When SrRhGa₃ in No. 107 is calculated with WC (remark: doubtful: it includes the strain energy of another functional's geometry), the energy of formation is -0.6 eV/atom.

We ran PET-OMAD-S (machine-learned potential) on La₆NSe₃S₂ in No. 12 and found that its energy of formation is -1.8 eV/atom.

We ran r2SCAN on ordered Zn₁.₅Cd₁.₅BPO₇ in No. 1 and found that its energy of formation is -2.1 eV/atom.

We ran r2SCAN on Ti₂TaGe₂ in No. 127 and found that its energy of formation is -0.7 eV/atom.

When Ti₄AgAu₅ in No. 65 is calculated with N12 (remark: doubtful: it includes the strain energy of another functional's geometry), the energy of formation is -0.2 eV/atom.

We ran HSE06 on RbIF in I4/mmm (remark: doubtful: it includes the strain energy of another functional's geometry) and found that its energy of formation is -1.9 eV/atom.

We ran r2SCAN on ordered Sr₂.₅Ca₁.₅NiS₆ in No. 155 and found that its energy of formation is -1.7 eV/atom.

We ran HSE06 on CaAgGa4 in C2/m (remark: doubtful: it includes the strain energy of another functional's geometry) and found that its energy of formation is -0.2 eV/atom.